Calculations on Pt single atom on defective free-standing 1H-TaS₂ monolayer with one missing Ta atom (at the transition state for passing through) with rev-vdW-DF2 yield an out-of-plane distance from the centre plane of the sheet of 0.00 Å, a Q_B(Pt) of 0.06 e, a local magnetic moment on the Pt atom from Hirshfeld partitioning of 0.00 Bohr magnetons, a spin moment of the whole cell (N↑ − N↓) of 0 Bohr magnetons, a shortest Pt–S interatomic distance of 2.39 Å and a shortest Pt–Ta interatomic distance of 2.89 Å.

With r²SCAN+rVV10//rev-vdW-DF2, we obtain for the dissociation step *RhCl(PF₃) → *RhCl + *PF₃ on N/Rh(111) with 6.0 N atoms per nm² already on the surface (1.01 nm² cell) (remark: the same calculation in rev-vdW-DF2 missed its lab check on clean surfaces' barriers; the layer has a lower arrangement that the search missed; the slab's lower magnetic state isn't used) an E_TS − E_IS, with the adsorbed reactant as initial state of 1.07 eV and a transition-state destabilisation relative to the clean surface, both energies referenced to the gas (positive = less stable) of 1.14 eV.